Computed values

pseudomorphic Cu film on W(110)
functional: DFT (PBEsol)
remark: the same calculation in r2SCAN+rVV10 missed its lab check on wetting
differential formation energy per atom of monolayer 1, unstrained bulk metal reference (wetting if negative): -0.27 eV
ΔE per atom for adding monolayer 2 from unstrained bulk metal: 0.12 eV
ΔE per atom for adding monolayer 3 from unstrained bulk metal: 0.21 eV
change in surface energy on adding the first monolayer, relative to the bulk metal: -0.61 J m⁻²
adsorption energy per atom of the first monolayer, free-atom reference (positive = exothermic): 4.34 eV
energy per atom to bury the first monolayer beneath the top substrate layer: 1.34 eV

pseudomorphic Ru on clean TiC(100)
functional: DFT (PBEsol)
remark: the same calculation in r2SCAN+rVV10 missed its lab check on wetting
differential formation energy per atom of monolayer 1, unstrained bulk metal reference (wetting if negative): 1.26 eV
ΔE per atom for adding monolayer 2 from unstrained bulk metal: 0.05 eV
ΔE per atom for adding monolayer 3 from unstrained bulk metal: 0.71 eV
change in surface energy on adding the first monolayer, relative to the bulk metal: 2.17 J m⁻²
adsorption energy per atom of the first monolayer, free-atom reference (positive = exothermic): 6.51 eV

pseudomorphic Ir film on Zn(0001)
functional: rev-vdW-DF2
remark: the same calculation in r2SCAN+rVV10 missed its lab check on wetting
differential formation energy per atom of monolayer 1, unstrained bulk metal reference (wetting if negative): 0.67 eV
ΔE per atom for adding monolayer 2 from unstrained bulk metal: 0.35 eV
ΔE per atom for adding monolayer 3 from unstrained bulk metal: 0.08 eV
change in surface energy on adding the first monolayer, relative to the bulk metal: 1.80 J m⁻²
adsorption energy per atom of the first monolayer, free-atom reference (positive = exothermic): 7.04 eV
energy per atom to bury the first monolayer beneath the top substrate layer: -0.63 eV

pseudomorphic Ir film on Cu(111)
functional: rev-vdW-DF2
remark: the same calculation in r2SCAN+rVV10 missed its lab check on wetting
differential formation energy per atom of monolayer 1, unstrained bulk metal reference (wetting if negative): 0.48 eV
change in surface energy on adding the first monolayer, relative to the bulk metal: 1.35 J m⁻²
adsorption energy per atom of the first monolayer, free-atom reference (positive = exothermic): 7.23 eV
energy per atom to bury the first monolayer beneath the top substrate layer: 0.03 eV

pseudomorphic Rh film on V(100)
functional: DFT (PBEsol)
remark: the same calculation in r2SCAN+rVV10 missed its lab check on wetting
differential formation energy per atom of monolayer 1, unstrained bulk metal reference (wetting if negative): -1.15 eV
ΔE per atom for adding monolayer 2 from unstrained bulk metal: 0.90 eV
ΔE per atom for adding monolayer 3 from unstrained bulk metal: 0.11 eV
change in surface energy on adding the first monolayer, relative to the bulk metal: -2.10 J m⁻²
adsorption energy per atom of the first monolayer, free-atom reference (positive = exothermic): 7.82 eV
energy per atom to bury the first monolayer beneath the top substrate layer: 0.57 eV

coherent epitaxial Re layer on a one-monolayer-thick WSe₂ sheet
functional: DFT (PBEsol)
remark: the same calculation in r2SCAN+rVV10 missed its lab check on wetting; a form with a torn or sheared substrate is lower
differential formation energy per atom of monolayer 1, unstrained bulk metal reference (wetting if negative): 4.81 eV
ΔE per atom for adding monolayer 2 from unstrained bulk metal: -0.90 eV
change in surface energy on adding the first monolayer, relative to the bulk metal: 8.31 J m⁻²
adsorption energy per atom of the first monolayer, free-atom reference (positive = exothermic): 3.98 eV

pseudomorphic Ti on Ag(100)
functional: RPBE
remark: the same calculation in r2SCAN+rVV10 missed its lab check on wetting
differential formation energy per atom of monolayer 1, unstrained bulk metal reference (wetting if negative): 0.91 eV
ΔE per atom for adding monolayer 2 from unstrained bulk metal: -0.57 eV
ΔE per atom for adding monolayer 3 from unstrained bulk metal: 0.16 eV
change in surface energy on adding the first monolayer, relative to the bulk metal: 1.65 J m⁻²
adsorption energy per atom of the first monolayer, free-atom reference (positive = exothermic): 3.90 eV
energy per atom to bury the first monolayer beneath the top substrate layer: -0.76 eV

pseudomorphic V film on Ir(110)
functional: rev-vdW-DF2
remark: the same calculation in r2SCAN+rVV10 missed its lab check on wetting
differential formation energy per atom of monolayer 1, unstrained bulk metal reference (wetting if negative): -1.09 eV
ΔE per atom for adding monolayer 2 from unstrained bulk metal: 0.34 eV
ΔE per atom for adding monolayer 3 from unstrained bulk metal: -0.25 eV
change in surface energy on adding the first monolayer, relative to the bulk metal: -1.65 J m⁻²
energy per atom to bury the first monolayer beneath the top substrate layer: -0.24 eV

pseudomorphic Mo film on V(110)
functional: RPBE
remark: the same calculation in r2SCAN+rVV10 missed its lab check on wetting
differential formation energy per atom of monolayer 1, unstrained bulk metal reference (wetting if negative): -0.08 eV
ΔE per atom for adding monolayer 2 from unstrained bulk metal: 0.23 eV
ΔE per atom for adding monolayer 3 from unstrained bulk metal: 0.14 eV
change in surface energy on adding the first monolayer, relative to the bulk metal: -0.20 J m⁻²
adsorption energy per atom of the first monolayer, free-atom reference (positive = exothermic): 5.73 eV
energy per atom to bury the first monolayer beneath the top substrate layer: 0.08 eV

pseudomorphic W film on Pd(100)
functional: RPBE
remark: the same calculation in r2SCAN+rVV10 missed its lab check on wetting; the program warned about an electronic state; the slab's magnetism may be an artefact
differential formation energy per atom of monolayer 1, unstrained bulk metal reference (wetting if negative): 1.22 eV
ΔE per atom for adding monolayer 2 from unstrained bulk metal: 0.01 eV
ΔE per atom for adding monolayer 3 from unstrained bulk metal: 0.49 eV
change in surface energy on adding the first monolayer, relative to the bulk metal: 2.47 J m⁻²
adsorption energy per atom of the first monolayer, free-atom reference (positive = exothermic): 6.44 eV
energy per atom to bury the first monolayer beneath the top substrate layer: -1.54 eV

pseudomorphic Ti film on Rh(100)
functional: RPBE
remark: the same calculation in r2SCAN+rVV10 missed its lab check on wetting
differential formation energy per atom of monolayer 1, unstrained bulk metal reference (wetting if negative): -0.62 eV
ΔE per atom for adding monolayer 2 from unstrained bulk metal: -0.01 eV
ΔE per atom for adding monolayer 3 from unstrained bulk metal: 0.03 eV
change in surface energy on adding the first monolayer, relative to the bulk metal: -1.33 J m⁻²
adsorption energy per atom of the first monolayer, free-atom reference (positive = exothermic): 5.43 eV
energy per atom to bury the first monolayer beneath the top substrate layer: -1.06 eV

coherent epitaxial W layer on a one-monolayer-thick MoS₂ sheet
functional: DFT (PBEsol)
remark: the same calculation in r2SCAN+rVV10 missed its lab check on wetting
differential formation energy per atom of monolayer 1, unstrained bulk metal reference (wetting if negative): 3.05 eV
ΔE per atom for adding monolayer 2 from unstrained bulk metal: 0.05 eV
ΔE per atom for adding monolayer 3 from unstrained bulk metal: 0.65 eV
change in surface energy on adding the first monolayer, relative to the bulk metal: 5.72 J m⁻²
adsorption energy per atom of the first monolayer, free-atom reference (positive = exothermic): 6.09 eV

pseudomorphic Mg on bare TiN(100)
functional: rev-vdW-DF2
remark: the same calculation in r2SCAN+rVV10 missed its lab check on wetting
differential formation energy per atom of monolayer 1, unstrained bulk metal reference (wetting if negative): -0.06 eV
ΔE per atom for adding monolayer 2 from unstrained bulk metal: 0.07 eV
ΔE per atom for adding monolayer 3 from unstrained bulk metal: 0.07 eV
change in surface energy on adding the first monolayer, relative to the bulk metal: -0.10 J m⁻²
adsorption energy per atom of the first monolayer, free-atom reference (positive = exothermic): 1.43 eV

pseudomorphic Pd film on Au(111)
functional: DFT (PBEsol)
remark: the same calculation in r2SCAN+rVV10 missed its lab check on wetting
differential formation energy per atom of monolayer 1, unstrained bulk metal reference (wetting if negative): 0.27 eV
ΔE per atom for adding monolayer 2 from unstrained bulk metal: 0.13 eV
ΔE per atom for adding monolayer 3 from unstrained bulk metal: 0.04 eV
change in surface energy on adding the first monolayer, relative to the bulk metal: 0.60 J m⁻²
adsorption energy per atom of the first monolayer, free-atom reference (positive = exothermic): 4.17 eV
energy per atom to bury the first monolayer beneath the top substrate layer: -0.40 eV

pseudomorphic Re on monolayer MoS2
functional: DFT (PBEsol)
remark: the same calculation in r2SCAN+rVV10 missed its lab check on wetting
differential formation energy per atom of monolayer 1, unstrained bulk metal reference (wetting if negative): 3.43 eV
ΔE per atom for adding monolayer 2 from unstrained bulk metal: -0.10 eV
ΔE per atom for adding monolayer 3 from unstrained bulk metal: 0.91 eV
change in surface energy on adding the first monolayer, relative to the bulk metal: 6.44 J m⁻²
adsorption energy per atom of the first monolayer, free-atom reference (positive = exothermic): 5.35 eV

pseudomorphic Fe on V(100)
functional: DFT (PBEsol)
remark: the same calculation in r2SCAN+rVV10 missed its lab check on wetting
differential formation energy per atom of monolayer 1, unstrained bulk metal reference (wetting if negative): -0.13 eV
ΔE per atom for adding monolayer 2 from unstrained bulk metal: 0.02 eV
ΔE per atom for adding monolayer 3 from unstrained bulk metal: 0.04 eV
change in surface energy on adding the first monolayer, relative to the bulk metal: -0.24 J m⁻²
adsorption energy per atom of the first monolayer, free-atom reference (positive = exothermic): 5.79 eV
energy per atom to bury the first monolayer beneath the top substrate layer: -0.05 eV

pseudomorphic Al film on W(110)
functional: rev-vdW-DF2
remark: the same calculation in r2SCAN+rVV10 missed its lab check on wetting
differential formation energy per atom of monolayer 1, unstrained bulk metal reference (wetting if negative): -0.88 eV
ΔE per atom for adding monolayer 2 from unstrained bulk metal: -0.17 eV
ΔE per atom for adding monolayer 3 from unstrained bulk metal: 0.05 eV
change in surface energy on adding the first monolayer, relative to the bulk metal: -1.97 J m⁻²
adsorption energy per atom of the first monolayer, free-atom reference (positive = exothermic): 4.22 eV
energy per atom to bury the first monolayer beneath the top substrate layer: 1.05 eV

pseudomorphic Fe on Zn(0001)
functional: DFT (PBEsol)
remark: the same calculation in r2SCAN+rVV10 missed its lab check on wetting
differential formation energy per atom of monolayer 1, unstrained bulk metal reference (wetting if negative): 1.03 eV
ΔE per atom for adding monolayer 2 from unstrained bulk metal: 0.04 eV
ΔE per atom for adding monolayer 3 from unstrained bulk metal: 0.16 eV
change in surface energy on adding the first monolayer, relative to the bulk metal: 2.83 J m⁻²
adsorption energy per atom of the first monolayer, free-atom reference (positive = exothermic): 4.63 eV
energy per atom to bury the first monolayer beneath the top substrate layer: -0.74 eV

pseudomorphic Zn on clean TiC(100)
functional: r2SCAN+rVV10
remark: this method missed its lab check on wetting
differential formation energy per atom of monolayer 1, unstrained bulk metal reference (wetting if negative): 0.13 eV
ΔE per atom for adding monolayer 2 from unstrained bulk metal: -0.10 eV
ΔE per atom for adding monolayer 3 from unstrained bulk metal: -0.03 eV
change in surface energy on adding the first monolayer, relative to the bulk metal: 0.23 J m⁻²
adsorption energy per atom of the first monolayer, free-atom reference (positive = exothermic): 1.55 eV

pseudomorphic W on Re(0001)
functional: r2SCAN+rVV10
remark: this method missed its lab check on wetting
differential formation energy per atom of monolayer 1, unstrained bulk metal reference (wetting if negative): 0.50 eV
ΔE per atom for adding monolayer 2 from unstrained bulk metal: 0.41 eV
ΔE per atom for adding monolayer 3 from unstrained bulk metal: 0.46 eV
change in surface energy on adding the first monolayer, relative to the bulk metal: 1.22 J m⁻²
adsorption energy per atom of the first monolayer, free-atom reference (positive = exothermic): 7.85 eV
energy per atom to bury the first monolayer beneath the top substrate layer: 0.20 eV

pseudomorphic V film on Nb(110)
functional: DFT (PBEsol)
remark: the same calculation in r2SCAN+rVV10 missed its lab check on wetting
differential formation energy per atom of monolayer 1, unstrained bulk metal reference (wetting if negative): 0.40 eV
ΔE per atom for adding monolayer 2 from unstrained bulk metal: -0.03 eV
ΔE per atom for adding monolayer 3 from unstrained bulk metal: 0.11 eV
change in surface energy on adding the first monolayer, relative to the bulk metal: 0.84 J m⁻²
energy per atom to bury the first monolayer beneath the top substrate layer: -0.27 eV

pseudomorphic Cu film on V(110)
functional: DFT (PBEsol)
remark: the same calculation in r2SCAN+rVV10 missed its lab check on wetting
differential formation energy per atom of monolayer 1, unstrained bulk metal reference (wetting if negative): -0.24 eV
ΔE per atom for adding monolayer 2 from unstrained bulk metal: -0.01 eV
ΔE per atom for adding monolayer 3 from unstrained bulk metal: 0.10 eV
change in surface energy on adding the first monolayer, relative to the bulk metal: -0.62 J m⁻²
adsorption energy per atom of the first monolayer, free-atom reference (positive = exothermic): 4.31 eV
energy per atom to bury the first monolayer beneath the top substrate layer: 0.76 eV

pseudomorphic Zn film on Zr(0001)
functional: rev-vdW-DF2
remark: the same calculation in r2SCAN+rVV10 missed its lab check on wetting
differential formation energy per atom of monolayer 1, unstrained bulk metal reference (wetting if negative): -0.32 eV
ΔE per atom for adding monolayer 2 from unstrained bulk metal: 0.00 eV
ΔE per atom for adding monolayer 3 from unstrained bulk metal: 0.01 eV
change in surface energy on adding the first monolayer, relative to the bulk metal: -0.57 J m⁻²
adsorption energy per atom of the first monolayer, free-atom reference (positive = exothermic): 1.42 eV
energy per atom to bury the first monolayer beneath the top substrate layer: 0.34 eV

pseudomorphic Al on clean MgO(100)
functional: r2SCAN+rVV10
remark: this method missed its lab check on wetting
differential formation energy per atom of monolayer 1, unstrained bulk metal reference (wetting if negative): 0.94 eV
ΔE per atom for adding monolayer 2 from unstrained bulk metal: 0.14 eV
ΔE per atom for adding monolayer 3 from unstrained bulk metal: 0.07 eV
change in surface energy on adding the first monolayer, relative to the bulk metal: 1.72 J m⁻²
adsorption energy per atom of the first monolayer, free-atom reference (positive = exothermic): 2.80 eV

pseudomorphic Ru film on Ir(111)
functional: rev-vdW-DF2
remark: the same calculation in r2SCAN+rVV10 missed its lab check on wetting
differential formation energy per atom of monolayer 1, unstrained bulk metal reference (wetting if negative): 0.22 eV
ΔE per atom for adding monolayer 2 from unstrained bulk metal: -0.11 eV
ΔE per atom for adding monolayer 3 from unstrained bulk metal: -0.04 eV
change in surface energy on adding the first monolayer, relative to the bulk metal: 0.55 J m⁻²
adsorption energy per atom of the first monolayer, free-atom reference (positive = exothermic): 6.94 eV
energy per atom to bury the first monolayer beneath the top substrate layer: -0.35 eV

pseudomorphic Rh film on Au(110)
functional: DFT (PBEsol)
remark: the same calculation in r2SCAN+rVV10 missed its lab check on wetting
differential formation energy per atom of monolayer 1, unstrained bulk metal reference (wetting if negative): 1.29 eV
ΔE per atom for adding monolayer 2 from unstrained bulk metal: 0.36 eV
change in surface energy on adding the first monolayer, relative to the bulk metal: 1.76 J m⁻²
adsorption energy per atom of the first monolayer, free-atom reference (positive = exothermic): 5.38 eV
energy per atom to bury the first monolayer beneath the top substrate layer: -0.46 eV

pseudomorphic Al on Ir(100)
functional: rev-vdW-DF2
remark: the same calculation in r2SCAN+rVV10 missed its lab check on wetting
differential formation energy per atom of monolayer 1, unstrained bulk metal reference (wetting if negative): -1.38 eV
ΔE per atom for adding monolayer 2 from unstrained bulk metal: -0.23 eV
ΔE per atom for adding monolayer 3 from unstrained bulk metal: -0.01 eV
change in surface energy on adding the first monolayer, relative to the bulk metal: -2.97 J m⁻²
adsorption energy per atom of the first monolayer, free-atom reference (positive = exothermic): 4.73 eV
energy per atom to bury the first monolayer beneath the top substrate layer: -0.13 eV

pseudomorphic Os film on Mo(100)
functional: DFT (PBEsol)
remark: the same calculation in r2SCAN+rVV10 missed its lab check on wetting
differential formation energy per atom of monolayer 1, unstrained bulk metal reference (wetting if negative): 0.09 eV
ΔE per atom for adding monolayer 2 from unstrained bulk metal: 1.16 eV
ΔE per atom for adding monolayer 3 from unstrained bulk metal: 0.89 eV
change in surface energy on adding the first monolayer, relative to the bulk metal: 0.15 J m⁻²
adsorption energy per atom of the first monolayer, free-atom reference (positive = exothermic): 9.37 eV
energy per atom to bury the first monolayer beneath the top substrate layer: 0.36 eV

pseudomorphic Al film on Zn(0001)
functional: RPBE
remark: the same calculation in r2SCAN+rVV10 missed its lab check on wetting
differential formation energy per atom of monolayer 1, unstrained bulk metal reference (wetting if negative): 0.29 eV
ΔE per atom for adding monolayer 2 from unstrained bulk metal: 0.11 eV
ΔE per atom for adding monolayer 3 from unstrained bulk metal: 0.09 eV
change in surface energy on adding the first monolayer, relative to the bulk metal: 0.74 J m⁻²
adsorption energy per atom of the first monolayer, free-atom reference (positive = exothermic): 2.87 eV
energy per atom to bury the first monolayer beneath the top substrate layer: -0.10 eV

pseudomorphic Ag film on Re(0001)
functional: DFT (PBEsol)
remark: the same calculation in r2SCAN+rVV10 missed its lab check on wetting
differential formation energy per atom of monolayer 1, unstrained bulk metal reference (wetting if negative): -0.28 eV
ΔE per atom for adding monolayer 2 from unstrained bulk metal: -0.01 eV
ΔE per atom for adding monolayer 3 from unstrained bulk metal: 0.01 eV
change in surface energy on adding the first monolayer, relative to the bulk metal: -0.67 J m⁻²
adsorption energy per atom of the first monolayer, free-atom reference (positive = exothermic): 3.36 eV
energy per atom to bury the first monolayer beneath the top substrate layer: 1.65 eV

pseudomorphic V on Ni(110)
functional: r2SCAN+rVV10
remark: this method missed its lab check on wetting
differential formation energy per atom of monolayer 1, unstrained bulk metal reference (wetting if negative): 0.02 eV
ΔE per atom for adding monolayer 2 from unstrained bulk metal: 0.12 eV
ΔE per atom for adding monolayer 3 from unstrained bulk metal: 0.19 eV
change in surface energy on adding the first monolayer, relative to the bulk metal: 0.04 J m⁻²
adsorption energy per atom of the first monolayer, free-atom reference (positive = exothermic): 4.89 eV

pseudomorphic V film on W(100)
functional: DFT (PBEsol)
remark: the same calculation in r2SCAN+rVV10 missed its lab check on wetting
differential formation energy per atom of monolayer 1, unstrained bulk metal reference (wetting if negative): -0.81 eV
ΔE per atom for adding monolayer 2 from unstrained bulk metal: -0.06 eV
ΔE per atom for adding monolayer 3 from unstrained bulk metal: -0.13 eV
change in surface energy on adding the first monolayer, relative to the bulk metal: -1.30 J m⁻²
energy per atom to bury the first monolayer beneath the top substrate layer: 0.61 eV